Task: estimate the rev-vdW-DF2 result for CuAgBiF8 (Cm).
Answer: magnetic moment 0.09 μB per atom